| Formula | Symmetry | Method | Calculated energy band gap [eV] |
|---|---|---|---|
| C6H6N2OTe2 | P21 | r2SCAN+D3(BJ) | 0.75 |